1. freestanding (110)-oriented tetragonal Hf0.5Zr0.5O2 (P42/nmc) thin film with a thickness of 2 cation layers, indexed with a 3.6 × 3.6 × 5.2 Å unit cell, Hf and Zr alternating plane by plane, lateral cell vectors relaxed, areas per the as-cut cell, unpassivated faces: r2SCAN on r2SCAN+rVV10 geometries (remark: not checked against measurements) energy of the crystal that it was cut from relative to the bulk monoclinic (P21/c) phase 114.1 meV per cation
2. freestanding (100)-oriented nonpolar Pbcn ZrO2 thin film with a thickness of 6 cation layers, indexed with a = 5.0 Å, b = 5.6 Å, c = 5.2 Å, coverage of 1 HF per 29 Å² on each surface: one-shot HSE06 on r2SCAN+rVV10 orbitals and geometries (remark: not checked against measurements) energy of the crystal that it was cut from relative to the bulk monoclinic (P21/c) phase 108.6 meV per cation